Calculated properties

We ran rev-vdW-DF2 on C₃Ge₃Sn₂ in P3m1, trigonal (+3.6% uniaxial strain along [0001]) and found that its volume is 17 Å³ per atom.